| Compound | Space group | Case | Method | Remark | DOS within ~0.2 eV of EF [states/eV per atom] |
|---|---|---|---|---|---|
| tetragonal intermetallic LaPtPdAl2(100) slab | P4/nmm, no. 129 | film thickness 4.4 Å | HSE12s | doubtful | 0.428 |
| tetragonal intermetallic Ti2WNi(110) slab | P4/mmm, no. 123 | film thickness 6.6 Å | DFT-HSE06 | - | 0.867 |
| tetragonal intermetallic Sc5Au4In(101) slab | P4/mmm, no. 123 | film thickness 13.2 Å | HISS | - | 0.337 |
| intermetallic Ca3Mg4Y2 | - | (0001)-oriented film, film thickness ~10 Å, plane indexed on the ordered lattice, Sr replacing the outermost Ca atoms | LDA (VWN) | - | 1.058 |
| tetragonal intermetallic Au6AgIn2(100) slab | P42/mnm, no. 136 | film thickness 17.8 Å | DFT-r2SCAN | - | 0.321 |
| TiW | Cmme | (110) surface, 6.4 Å film | DFT-r2SCAN | - | 1.390 |
| orthorhombic intermetallic NiTi(001) slab | Pnma, no. 62 | film thickness 10.1 Å | HSEsol | - | 0.629 |
| rhombohedral intermetallic Ag3Al4(10-11) slab | R-3m, no. 166 | film thickness 7.6 Å | DFT-r2SCAN | - | 0.353 |
| tetragonal HfCu2Si2 (hafnium copper silicide) | I4/mmm, no. 139 | (100) surface plane, film thickness 5.5 Å | r2SCAN+SOC | doubtful | 0.251 |
| RhPd | - | (0001) film, about 9 Å thick ({0001} on the underlying hexagonal axes) | rVV10 | - | 1.668 |
| orthorhombic intermetallic Pd6CuAl2(001) slab | Fmmm, no. 69 | film thickness 18.2 Å | MS-B86bl | - | 0.311 |
| orthorhombic intermetallic Sr2AgGa(010) slab | Amm2, no. 38 | film thickness 9.1 Å | DFT-HSE06 | doubtful | 0.573 |